DFT results

## Ni2CoFe(11-20) surface in No. 164, 4.9 Å thin film
r2SCAN results
magnetic moment per atom: 1.64 Bohr magnetons per atom

## FeNbGe(010) surface in No. 62, 7.6 Å thin film
r2SCAN results
magnetic moment per atom: 0.72 Bohr magnetons per atom

## Pt8Fe2Mn(100) surface in No. 12, 13.3 Å thin film
PBEsol results
magnetic moment per atom: 1.08 Bohr magnetons per atom

## VNbO4 in C2/m, (110) surface, 3.7 Å film
r2SCAN+D3(BJ)-ATM results
magnetic moment per atom: 0.33 Bohr magnetons per atom

## UKF6(11-20) surface in No. 148, 11.5 Å thin film
EV93 results
magnetic moment per atom: 0.12 Bohr magnetons per atom

## Cu2UAs2 in No. 164
HSE12s results
magnetic moment per atom: 0.40 Bohr magnetons per atom

## RuLi2Br6 in No. 162
r2SCAN+D3(BJ) results
magnetic moment per atom: 0.22 Bohr magnetons per atom

## Cr2NbSe5S in No. 8
HSE06 results
magnetic moment per atom: 0.60 Bohr magnetons per atom

## Cu4Ni4Pd in No. 139
LDA results
magnetic moment per atom: 0.07 Bohr magnetons per atom

## MnCs2F2Cl4(100) surface in No. 139, 10.3 Å thin film
PBEsol results
magnetic moment per atom: 0.33 Bohr magnetons per atom

## Fe5Ge(11-20) surface in No. 164, 6.0 Å thin film
r2SCAN results
magnetic moment per atom: 2.27 Bohr magnetons per atom

## rutile VO2(110) surface in No. 136, 6.4 Å thin film
PBEsol+SOC results
magnetic moment per atom: 0.33 Bohr magnetons per atom